{"formula": "rhombohedral Ta4GaTe3SeS4", "sg": "#160", "xc": "r²SCAN+SOC", "remark": "doubtful: the cell and its end members may not have kept one structure", "formation energy referenced to the F-43m phases of Ta4GaTe4S4 and Ta4GaSe4S4 [meV atom⁻¹]": 8.632}
{"formula": "orthorhombic Sr2GeSe4", "sg": "#40", "case": "As on the Se site (3-fold site), substituted fraction x = 1/16", "xc": "mBEEF", "calculated ε(lowest unoccupied) − ε(highest occupied) [eV]": 0.805}
{"formula": "hexagonal NbNi7", "sg": "#187", "case": "Al on the Ni site (site 3 of 3), substituted fraction x = 1/21", "xc": "r²SCAN", "substitution energy E_sub [eV]": -1.10}
{"formula": "LaTaSi3", "case": "(11-20) film, about 9 Å thick (on the ordered crystal's own axes), with Sn for the outermost Si", "xc": "HSE06", "electronic DOS in a window of about ±0.2 eV centered on the Fermi energy [states/eV per atom]": 0.417}
{"formula": "Ag3TeSe4", "sg": "Pmn21", "xc": "mBEEF", "remark": "doubtful: it includes the strain energy of another functional's geometry", "heat of formation [eV per atom]": 0.01}
{"formula": "monoclinic Mn2Al3Si2", "sg": "#8", "xc": "HSE06", "remark": "doubtful: it includes the strain energy of another functional's geometry", "heat of formation [eV per atom]": 0.19}
{"formula": "hexagonal Fr2RbSb(0001) surface", "sg": "#194", "case": "6.0-Å-thick slab", "xc": "PBEsol", "ionization potential (IP) [eV]": 2.05}
{"formula": "tetragonal Sc4Ir3Ni", "sg": "#139", "case": "Ru on the Ir site (site 1 of 2), substituted fraction x = 1/12", "xc": "r²SCAN+rVV10", "remark": "doubtful: it includes the strain energy of another functional's geometry", "substitution energy E_sub [eV]": 0.89}
{"formula": "orthorhombic La2Cu3Ga", "sg": "#69", "case": "neutral La-on-Cu antisite defect (site 1 of 2), 36-atom simulation cell, with respect to the elemental phases", "xc": "PBEsol", "ΔE_f [eV]": 0.46}
{"formula": "rhombohedral NaLiMn2Cl6", "sg": "#146", "xc": "r²SCAN+rVV10", "remark": "doubtful", "m_e* [m₀]": 4.07}
{"formula": "tetragonal Ta2NbGe2(100) surface", "sg": "#127", "case": "10.2-Å-thick slab", "xc": "r²SCAN", "work function [eV]": 4.47}
{"formula": "TiFeO4", "sg": "I-4m2", "case": "Ru substituting for Fe, 1 in 5", "xc": "r²SCAN", "remark": "doubtful", "substitution energy E_sub [eV]": 0.24}
{"formula": "monoclinic Au3Ag2Sn2(001) surface", "sg": "#12", "case": "12.7-Å-thick slab", "xc": "HSE06", "calculated VBM–CBM gap [eV]": 0.00}
{"formula": "Mg9Si5", "sg": "P63/m", "xc": "PBEsol", "heat of formation [eV per atom]": -0.13}
{"formula": "rhombohedral CoPtGe4", "sg": "#166", "xc": "LDA", "calculated VBM–CBM gap [eV]": 0.00}
{"formula": "CaMgTi2O6", "sg": "Pmn21", "xc": "rigid-ion Morse (force field)", "arithmetic mean of the Voigt and Reuss shear moduli [GPa]": 101.6, "Hill-averaged Young's modulus [GPa]": 257.0, "maximum zone-centre phonon frequency ω_max of the modelled cell [cm^-1]": 851.4, "Hill-averaged Poisson ratio": 0.264, "polycrystalline longitudinal sound velocity [km/s]": 8.943, "polycrystalline transverse sound velocity [km/s]": 5.061}